DFT results

When perovskite CaTiO3 with 4 Sn for Ti in 8 formula units (one quasi-random cell, stress-free, space group P1, pseudocubic axes a ≤ b ≤ c) is calculated with r2SCAN+rVV10 (remark: this method missed its lab check; the cell is polar, so this may be a frozen ferroelectric's response), the soft-mode frequency along the a axis is 105 1/cm, the soft-mode frequency along the b axis is 274 1/cm, the soft-mode frequency (E ∥ c) is 142 1/cm, the soft-mode fraction of the ionic dielectric constant along a is 0.24, the fractional soft-mode contribution to ε_ion along b is 0.11 and the soft-mode fraction of the ionic dielectric constant along c is 0.12.

When a nearest-neighbor V_O–Hᵢ pair in sinoite (Si₂N₂O) (charge -2, spin 1/2, about C1 symmetry, nucleus: Si with 1 O at 1.65 Å and 3 N at 1.69 to 1.76 Å, 3.4 Å from the atom with the most spin) is calculated with r2SCAN on HSE06 geometries, the spin-up minus spin-down electron count in the atom's Voronoi cell is 0.008 electrons.

We ran ωB97M-V//r2SCAN+rVV10 on the reaction Ni(SCH3)* + Cl* → Ni vacancy + NiCl(SCH3)(g) at a top Ni atom (originally bonded to 5 Cl) on NiCl₂(101̄4) surface (1.44 nm² surface cell) (remark: not checked against measurements) and found that its etch product desorption energy is 3.79 eV.

When the gas-phase reaction Mo(NEtMe)6 → Mo(NHMe)(NEtMe)5 + C2H4 is calculated with ωB97M(2)//PBE0-D3(BJ) (remark: not checked against measurements), the ΔrH(298 K) is 73.8 kJ/mol.

We ran r2SCAN+rVV10 on antipolar orthorhombic (Pbca) HfO2 with Ti on 6.25% of the cation sites (stress-free, one quasi-random Hf30Ti2O64 cell) and found that its effective coordination number of Ti is 6.4, its average first-shell bond length of Ti is 2.044 Å, its effective coordination number of Hf is 6.9, its average first-shell bond length of Hf is 2.131 Å, its effective coordination number of O is 3.4 and its average first-shell bond length of O is 2.123 Å.

We ran ωB97M-V//ωB97X-D3(BJ) on gaseous MnMe (name: methylmanganese) (remark: a ground state's spin is unsure) and found that its E(cation//cation) − E(cation//neutral) is -0.12 eV and its change in anion energy upon geometry optimization from the neutral structure is 0.00 eV.

When one He atom in amorphous TiO2 (at one cell's bottleneck, in a ring of 5 Ti and 5 O atoms, centred 1.73 Å from the nearest atom of the undisturbed glass, closest contact He to O 2.04 Å) is calculated with PBE0-D3(BJ) on r2SCAN+rVV10 geometries (remark: not checked against measurements; a learned potential made the glass), the overall permeation barrier along the optimal minimum-energy path (MEP) through the glass, referenced to the isolated gas species is 1.27 eV and the diffusion barrier (highest point on the lowest-barrier path through the glass, relative to the lowest-energy site) is 1.15 eV.

We ran ωB97X-D3(BJ) on gaseous SiH2(iPr) (name: dihydrido(isopropyl)silicon) and found that its zero-point vibrational energy is 2.978 eV.

When RuO₄ (g) + 2 N₂H₄ (g) = Ru (s) + 2 N₂ (g) + 4 H₂O (g) is calculated with ωB97M(2) with measured sublimation enthalpies (remark: the same calculation in ωB97M-V missed its lab check), the enthalpy of reaction at 298 K is -9.18 eV.

When NbP in I4₁md, No. 109 is calculated with RPBE//rev-vdW-DF2 (remark: not checked against measurements), the formation energy (from solid Nb and black phosphorus) is -1.01 eV atom⁻¹.

When a nearest-neighbor Ga_Zr–V_O pair in monoclinic ZrO₂ in P2₁/c, No. 14 (charge +1, on the O site with 3 Zr at 2.05 to 2.16 Å, atom: O with 1 Ga at 1.99 Å and 3 Zr at 2.14 to 2.49 Å, 2.0 Å from the defect) is calculated with HSE06 ΔSCF on r2SCAN geometries (remark: such values missed their lab check), the O 1s binding energy shift with respect to the corresponding site in the pristine bulk is 0.36 eV and the O 1s core-level binding energy shift relative to the average over O sites in the perfect crystal is 0.61 eV.

We ran PBE0-D3(BJ) on r2SCAN+rVV10 geometries on the reaction Si-CH3 + HCl → Si-Cl + CH4 of one molecule with one Si-CH3 bond in amorphous Si₃₆N₂₂C₂₈H₅₄ (SiCN:H, [H] = 39 at.%) (at one 1.87 Å bond picked for a low transition state and for a low product, with the attacked Si bonded to 2 N and 2 C, and the leaving C to 3 H and 1 Si at angles of 110°, 111° and 113° to the bond) (remark: the glass is a bond-switching model; the highest of 2 saddles) and found that its theoretical HOMO–LUMO gap of the transition-state cell at Γ is 5.66 eV.

When the gas-phase reaction Si(NMe2)4 → SiH(NMe2)3 + MeN=CH2 is calculated with transition-state theory on r2SCAN-D4//PBE0-D3(BJ) (remark: not checked against measurements), the log10 k_uni (s⁻¹) in the high-pressure limit at 200 °C is -22.0, the log10 k_uni (s⁻¹) in the high-pressure limit at 300 °C is -15.8 and the log10 k_uni (s⁻¹) in the high-pressure limit at 400 °C is -11.5.

When InBi in P4/nmm, No. 129 is calculated with r2SCAN + Boltzmann transport with electron-phonon scattering (remark: this method missed its lab check on Hall coefficients for a constant mean free path; without dispersion, so weakly bound layers or chains may lie too far apart; the functionals disagree on the Hall coefficient's sign), the low-field Hall coefficient R0 for H ∥ a at T = 295 K is -15.6 ×10⁻¹⁰ m³/C, the initial slope dρ_H/dB of the ordinary Hall resistivity at 295 K for B ∥ c (negative if electron-like) is -9.49 ×10⁻¹⁰ m³/C, the low-field ordinary Hall constant at 295 K, averaged over field directions (positive if hole-like) is -13.5 ×10⁻¹⁰ m³/C and the 295 K Hall mobility calculated from directional means (phonon scattering only) is 28 cm²/Vs.

We ran r²SCAN on an O atom (neighbours Ga at 1.81 Å (which has 4 O), Ga at 1.86 Å (3 O), In at 2.14 Å (6 O); 3.06 Å from the defect) at an O vacancy (charge 0; the missing O was bonded to 1 Ga and 2 Zn; nearest metals Ga at 1.4 Å, Zn at 1.8 Å, Ga at 2.9 Å, Zn at 3.1 Å and Ga at 3.8 Å) in amorphous InGaZnO4 of low density (5.53 g/cm³) (remark: such values missed their lab check; a learned potential made the glass) and found that its ¹⁷O quadrupole coupling constant (C_Q) is 5.15 MHz and its asymmetry ηQ of the quadrupole coupling tensor is 0.55.

When a C atom (in C6H6N; bonded to H and 2 C; one of 5 alike) of the adsorbed product of the step OH* + aniline → NHPh* + H2O on hydroxylated (1̄11) surface of monoclinic HfO₂ with 2.3 terminal and 2.3 bridging OH groups per nm² (surface concentration Γ = 0.76 nm⁻²) is calculated with HSE06 ΔSCF on r2SCAN+rVV10 geometries (remark: its lab check passed, but had no case like this; the product may have lower forms), the C 1s XPS peak position on a binding-energy scale zeroed at the adsorbate-free surface's vacuum level and calibrated with one measured line is 289.29 eV.

When the reaction Ni(dmap)2(g) + 2 SiH4(g) → NiSi2(s) + CH3N(CH3)CH2C(CH3)O(g) + CH3NCH2(g) + 3/2 C2H2(g) + 11/2 H2(g) + H2O(g) (dmap: 1-dimethylamino-2-propoxide) is calculated with ωB97M(2) with measured sublimation enthalpies and rev-vdW-DF2's formation energy of the solid (remark: the same calculation in ωB97M-V missed its lab check), the enthalpy of reaction at 298 K is 4.17 eV.

We ran PBE0-D3(BJ)//ωB97X-D3(BJ) on gaseous GaMe(OiPr) (name: isopropoxo(methyl)gallium) (remark: not checked against measurements) and found that its first vertical ionization energy is 7.32 eV, its first adiabatic ionization energy is 6.34 eV, its EA_vert is 0.86 eV, its EA_ad is 1.41 eV and its VDE of the anion is 1.69 eV.

When a Br atom (bonded to Si; one of 3 alike) of intact adsorbed SiBr4 on pristine (010) facet of Pnma NiSi (smallest lattice constant b) (surface concentration Γ = 0.89 nm⁻²) is calculated with RPBE ΔSCF on r2SCAN+rVV10 geometries (remark: its lab check passed, but had no case like this; the thin slab distorts; the surface is metastable, as it has a lower form; at best metastable, as a reacted form is lower; a charge-transfer final state, so the main line may lie higher), the binding energy of the Br 3d5/2 photoemission line (zero at the Fermi level, calibrated using one measured line) is 70.51 eV.

When monoclinic HfO₂ (space group P21/c) with zirconium at a cation fraction of 75% filling one adjacent cation plane after another, the planes being normal to the polar phase's a axis (σ = 0, Zr₂₄Hf₈O₆₄ supercell) is calculated with LDA (remark: not checked against measurements), the relative energy (polar Pca2_1 phase = 0) is -41.8 meV per formula unit.

When an O atom (bonded to 3 In and 1 Zn at 1.88 to 2.33 Å) in a-In-Zn-O (cation ratio In:Zn = 5:1) (no defects, quench #1) is calculated with HSE06 on r2SCAN geometries (remark: such values missed their lab check; a learned potential made the glass), the ¹⁷O quadrupole coupling constant (C_Q) is 3.97 MHz.

When a slab model of the orthorhombic Pca21 Hf₀.₅Zr₀.₅O₂ (001) surface (free-standing, 6 cation layers) (polar along c, Hf and Zr ordered in alternate layers, positive face with 4 adsorbed H₂O minus 1 H⁺, negative face with 4 adsorbed H₂O plus 1 H⁺, all per 26 Å²) is calculated with r2SCAN+rVV10 (remark: not checked against measurements), the interlayer separation Δz between cation planes 1 and 2 (plane 1 at the positive polar surface) is 2.523 Å, the interlayer separation Δz between cation planes 2 and 3 (plane 1 at the positive polar surface) is 2.518 Å, the interlayer separation Δz between cation planes 3 and 4 (plane 1 at the positive polar surface) is 2.524 Å, the interlayer separation Δz between cation planes 4 and 5 (plane 1 at the positive polar surface) is 2.532 Å and the interlayer separation Δz between cation planes 5 and 6 (plane 1 at the positive polar surface) is 2.510 Å.

When the gas-phase reaction [La(SH)3]2 → 2 La(SH)3 is calculated with a collision-limit estimate on ωB97M-V//PBE0-D3(BJ) (remark: not checked against measurements), the log10 of an upper bound on the high-pressure rate constant in s⁻¹ at 200 °C is -10.3, the log10 of an upper bound on the high-pressure rate constant in s⁻¹ at 300 °C is -5.1 and the log10 of an upper bound on the high-pressure rate constant in s⁻¹ at 400 °C is -1.4.

When Al on Ge's site next to a vacancy of O in rutile GeO2 in P42/mnm (charge -1, atom: Al with 5 O at 1.78 to 1.86 Å, part of the defect) is calculated with HSE06 ΔSCF on r2SCAN geometries (remark: such values missed their lab check, which had only other elements), the Al 2p core-level binding energy shift relative to substitutional Al on the Ge site in charge state -1 is 0.26 eV.

When initially bare GaN(10-10), after adsorbing 3.0 HF per nm² (0.99 nm² cell) is calculated with r2SCAN+rVV10, the average Bader charge on added F atoms coordinated to 1 Ga is -0.76 e and the ⟨d(F–Ga)⟩ for added F bonded to 1 Ga is 1.771 Å.

We ran ωB97M-V//PBE0-D3(BJ) on the gas-phase reaction B(NHtBu)3 → B(NH2)(NHtBu)2 + Me2C=CH2 (remark: not checked against measurements) and found that its single-step barrier height in enthalpy at 298 K is 280.9 kJ/mol, its Gibbs activation energy of the one-step reaction at 298 K and 1 bar is 283 kJ/mol, its Gibbs activation energy of the one-step reaction at 500 K and 1 bar is 285 kJ/mol and its Gibbs activation energy of the one-step reaction at 700 K and 1 bar is 286 kJ/mol.

We ran GGA-PBEsol on Y-doped wurtzite Al₀.₇₅Sc₀.₂₅N with Y on 8.33% of cation sites ((0001) monodomain film, in-plane biaxial strain +2%, a single quasi-random Al₃₂Sc₁₂Y₄N₄₈ configuration) (remark: not checked against measurements) and found that its second-order elastic constant C11 is 264 GPa, its second-order elastic constant C12 is 133 GPa, its second-order elastic constant C13 is 125 GPa, its second-order elastic constant C33 is 163 GPa and its second-order elastic constant C44 is 104 GPa.

When the isolated neutral Mo–Te diatomic system (lowest electronic state found, classical scattering, repulsive part of the potential, vs. center-of-mass energy) is calculated with scalar-relativistic LDA (remark: not checked against measurements), the transport cross section at 100 eV is 5.46 Å², the transport cross section at 300 eV is 3.46 Å², the transport cross section at 1000 eV is 1.90 Å² and the transport cross section at 3000 eV is 1.03 Å².

We ran r2SCAN with spin–orbit coupling on LuAg₂ in I4/mmm, No. 139 (geometry optimized at the r²SCAN level) and found that its a-axis ρ₀λ figure of merit in the constant-mean-free-path approximation is 15.9 ×10⁻¹⁶ Ω m², its ρλ along the c axis at constant λ is 16.7 ×10⁻¹⁶ Ω m² and its resistivity × mean free path (constant MFP, based on direction-averaged conductivity) is 16.2 ×10⁻¹⁶ Ω m².

We ran RPBE ΔSCF on r2SCAN+rVV10 geometries on an F atom (in F5Mo; bonded to Mo; one of 3 alike) of the adsorbed product of the step MoF6 → MoF5* + F* on uncovered (111) face of iridium (surface concentration Γ = 0.98 nm⁻²) (remark: its lab check passed, but had no case like this; the product may have lower forms) and found that its binding energy of the F 1s photoemission line (zero at the Fermi level, calibrated using one measured line) is 683.66 eV.

When [TiO(H₂P₂O₇)(H₂O)₃]⁰(aq) (distorted octahedral, singlet, ligand bound by 2 phosphoryl O, protonated at phosphoryl O ×2; ligand, in any protonation state: pyrophosphate) is calculated with ωB97M-V/SMD//B3LYP-D4 with no outer waters, the energy of the highest occupied molecular orbital is -11.109 eV, the lowest virtual orbital energy εL (possibly a diffuse state) is 0.355 eV, the solvation energy from a continuum solvent model is -363.1 kJ/mol and the molecular electric dipole moment is 29.20 D.

We ran GGA-PBEsol on a rutile cell of 8 TiO₂ formula units in which germanium replaces 1 of the titanium atoms (epitaxial (110) film fully strained on a MoO₂ substrate, monoclinic Cm, parent rutile axes a ≤ b, monodomain, 0 K, strain held fixed) (remark: the same calculation in r2SCAN+rVV10 missed its lab check; for one orientation of the dopants; the cell is polar, so this may be a frozen ferroelectric's response; undoped rutile TiO2 comes out much too soft) and found that its large-signal out-of-plane permittivity over ±1 MV/cm is 70.0, its out-of-plane induced polarization at 1 MV/cm is 6.11 μC/cm2 and its out-of-plane energy storage density at 1 MV/cm is 3.02 J/cm³.